{"formula": "a free-standing (100) film of 6 cation layers cut from polar orthorhombic (Pca21) HfO2", "case": "polar axis c, 1×2 cell, bare, doped with 1 Ta for Hf and 1 N for O per 51 Å² cell, dopants in the second cation layer", "xc": "r²SCAN on r²SCAN+rVV10 geometries", "remark": "not checked against measurements; the doped film is only metastable", "solution energy (taking up monoclinic TaON and giving off monoclinic HfO2) [eV per Ta]": 0.328, "change on doping in the vacuum-level step (face near the dopants minus far face) [eV]": -0.12}
{"formula": "a free-standing (-111) film of 6 cation layers cut from monoclinic (P21/c) Hf0.5Zr0.5O2", "case": "Hf and Zr in alternate planes, bare, doped with 1 Ta for Hf and 1 N for O per 44 Å² cell, dopants in the outermost cation layer", "xc": "r²SCAN+rVV10", "remark": "not checked against measurements", "solution energy (taking up monoclinic TaON and giving off monoclinic HfO2) [eV per Ta]": 0.065, "change on doping in the vacuum-level step (face near the dopants minus far face) [eV]": -0.26}